First-principles data

| Compound | Space group | Theory | Result |
|---|---|---|---|
| RuSn | P213 | DFT-r2SCAN | density 10.65 g/cc; mean nearest-neighbor separation 2.673 angstrom; cell length a 5.156 angstrom; average distance from the Ru site to its 13 nearest neighbors 2.949 angstrom |
| WHf3S8 | P-6m2 | r²SCAN+D3(BJ) | density 6.421 g/cc; mean nearest-neighbor separation 2.516 angstrom; cell length a 3.430 angstrom; c-axis length 24.77 angstrom; average distance from the Hf site to its 6 nearest neighbors 2.531 angstrom |